First-principles data

crystal; case; method; remark; result
reactant complex of the gas-phase protolysis Sc(acac)3 + HCl → Sc(acac)2Cl + Hacac; "singlet; Hacac: acetylacetone (enol), acac: acetylacetonate"; PBE0-D3(BJ)//ωB97X-D3(BJ); not checked against measurements; enthalpy at 298 K relative to the separated reactants -37.1 kJ/mol
Ru(10-10) surface carrying 4.4 adsorbed bromine atoms per nm², with no termination before adsorption; periodic surface cell, 0.92 nm² in area; r²SCAN+rVV10; "from a provisional projection; r2SCAN+rVV10's magnetism here may be an artefact"; "mean ICOHP of the intact back bonds to Ru before the modification (surface Ru bonded to 1 Br of the added atoms) -1.64 eV; mean ICOHP of the intact back bonds to Ru after the modification (surface Ru bonded to 1 Br of the added atoms) -1.56 eV"
gas-phase dissociation NbCl4(OiPr) → NbCl3(OiPr) + Cl; -; ωB97M-V//ωB97X-D3(BJ); not checked against measurements; bond dissociation energy at 0 K 3.05 eV
(0001)-oriented β-Si3N4 with 6.0 NH2 and 6.0 NH surface species per nm²; band of the antisymmetric Si-N stretch of NH bonded to two Si (one mode per cell) at the reacting site after the step N-H* + SiPh(OMe)3 → N-SiPh(OMe)2* + MeOH, computational cell 1.5 nm² in area; GGA-PBEsol; "such values missed their lab check in r2SCAN+rVV10; the product may have lower forms"; harmonic wavenumber 964 cm-1